Q: What does r2SCAN+rVV10 give for polar Pca2₁ orthorhombic ZrO₂ ((111) film at -2% biaxial strain, uniform polarization reversal through the tetragonal structure)?
A: The mean anion displacement between the two polarization states, relative to the cations is 0.607 Å and the effective charge of an anion over its travel is -1.98 e.

Task: estimate the r2SCAN+rVV10 result for polar orthorhombic (Pca21) HfO2 with Mg on 3.12% of the cation sites and compensating vacancies on 1.56% of the O sites ((111) film at +2% biaxial strain, one quasi-random Hf31MgO63 cell, uniform polarization reversal with the polar and spacer layers swapping roles).
Answer: mean anion displacement between the two polarization states, relative to the cations 0.507 Å and effective charge of an anion over its travel -1.94 e

Q: What does r2SCAN+rVV10 give for polar orthorhombic (Pca21) HfO2 with Y on 3.12% of the cation sites and Ta on 3.12% of the cation sites (stress-free, one quasi-random Hf30YTaO64 cell, uniform polarization reversal through the tetragonal structure)?
A: The mean anion displacement between the two polarization states, relative to the cations is 0.572 Å and the effective charge of an anion over its travel is -1.95 e.

Q: What does r2SCAN+rVV10 give for the polar Pca2₁ phase of Hf₀.₅Zr₀.₅O₂ with 6.25 cat.% Ge ((111) film at +1% biaxial strain, one quasi-random Hf15Zr15Ge2O64 cell, uniform polarization reversal with oxygen crossing the cation planes, through Pbcm)?
A: The mean anion displacement between the two polarization states, relative to the cations is 0.817 Å and the effective charge of an anion over its travel is -2.04 e.

Task: estimate the r2SCAN+rVV10 result for Pca2₁ HfO₂ with 6.25% Al on cation sites, compensated by vacancies on 1.56% of O sites ((111) film at 0% biaxial strain, one quasi-random Hf30Al2O63 cell, uniform polarization reversal with the polar and spacer layers swapping roles).
Answer: mean anion displacement between the two polarization states, relative to the cations 0.461 Å and effective charge of an anion over its travel -1.94 e

Task: estimate the r2SCAN+rVV10 result for Pca2₁ HfO₂ with 3.12% Mg on cation sites, compensated by vacancies on 1.56% of O sites (stress-free, one quasi-random Hf31MgO63 cell, uniform polarization reversal through the tetragonal structure).
Answer: mean anion displacement between the two polarization states, relative to the cations 0.541 Å and effective charge of an anion over its travel -1.94 e

Q: What does r2SCAN+rVV10 give for polar orthorhombic (Pca21) Hf0.5Zr0.5O2 with Sn on 18.8% of the cation sites (stress-free, one quasi-random Hf13Zr13Sn6O64 cell, uniform polarization reversal with oxygen crossing the cation planes, through Pbcm)?
A: The mean anion displacement between the two polarization states, relative to the cations is 0.756 Å and the effective charge of an anion over its travel is -2.06 e.

Q: What does r2SCAN+rVV10 give for wurtzite AlN with Ca on 8.33% of the cation sites and Ta on 4.17% of the cation sites (stress-free, one quasi-random Al42Ca4Ta2N48 cell, uniform polarization reversal through the layered hexagonal structure)?
A: The mean anion displacement between the two polarization states, relative to the cations is 1.158 Å and the effective charge of an anion over its travel is -2.98 e.